Computed values

SevenNet-0 (machine-learned potential) run on RbNaH2O2 (Pm), +3% biaxial strain in the (001) plane, other dimensions held finished: lowest zone-center optical phonon frequency (negative if imaginary) = 63.45 cm⁻¹